Simulation summary

1. SrAu<sub>2</sub>GeSe<sub>4</sub> (space group No. 23): r2SCAN+rVV10 bulk modulus 33 GPa
2. BaLa<sub>2</sub>ZnO<sub>5</sub> (space group No. 140), temperature: 300: Boltzmann equation in PBEsol mean lattice thermal conductivity at 300 K by the Boltzmann equation in PBEsol 2.26 W/(m K), lattice thermal conductivity in its worst direction at 300 K by the Boltzmann equation in PBEsol 2.17 W/(m K), ratio of the best direction's lattice thermal conductivity to the worst's at 300 K by the Boltzmann equation in PBEsol 1.12, mean width of the phonons, as a share of their frequency, at 300 K by the Boltzmann equation in PBEsol 4.03 %, share of the lattice thermal conductivity that is tunnelling between modes at 300 K by the Boltzmann equation in PBEsol 21.13 %
3. Ti<sub>5</sub>ON<sub>4</sub> (space group No. 71): anisotropic Eliashberg theory in PBEsol superconducting temperature by anisotropic Eliashberg theory 20.1 K
4. Li<sub>3</sub>Zn<sub>2</sub>Sn<sub>4</sub> (space group No. 194): r2SCAN+rVV10, harmonic root-mean-square displacement of Zn along one axis at 298 K by r2SCAN 0.110 Å
5. Ti3Sn2O10 (space group Cmm2), (010) surface: r2SCAN surface energy 0.80 J/m2
6. Ti<sub>3</sub>GeO<sub>8</sub> (space group No. 21): DD-r2SCANH with spin-orbit coupling calculated band gap 4.42 eV
7. Pm<sub>3</sub>Er (30-31) surface (space group No. 194): PBEsol work function 3.12 eV
8. quadruple perovskite NdCu3Fe4O12, gap: HSE06, wavelength: 589, thickness: 50: r2SCAN+U with independent particles and HSE06's gap, at long wavelengths long-wave refractive index by independent particles 2.84, long-wave birefringence by independent particles 0.000
9. zinc-blende GaN: G₀W₀@r2SCAN (with r2SCAN's spin-orbit coupling added) calculated least direct gap by G0W0 with spin-orbit coupling 3.32 eV, calculated excess of the least direct gap over the band gap by G0W0 with spin-orbit coupling 0.00 eV
10. MnCoAl<sub>2</sub> (space group No. 225), nonmagnetic calculation: r2SCAN formation energy -0.15 eV/atom
11. Ti<sub>4</sub>GaC<sub>3</sub> (space group No. 194): r2SCAN formation energy -0.94 eV/atom
12. InZr<sub>3</sub>N<sub>2</sub> (space group No. 194): linear response in PBEsol electron-phonon coupling λ 0.66
13. Nb<sub>2</sub>CAs MAX phase (10-12) surface (space group No. 194): r2SCAN work function 3.52 eV
14. ZrGeTe4 (space group Cmc21), temperature: 600, bands: hse06, carriers: holes, doping: 19: strained cells' stresses (r2SCAN+rVV10) longitudinal modulus, as AMSET was given it 55 GPa
15. Rb<sub>2</sub>SbB<sub>3</sub>O<sub>8</sub> (space group No. 14): r2SCANh static dielectric constant 6.6
16. Cu<sub>2</sub>InBSe<sub>4</sub> (space group No. 82): MPB, on r2SCAN with the gap of HSE06 least pitch of two waveguides at 1550 nm 1283 nm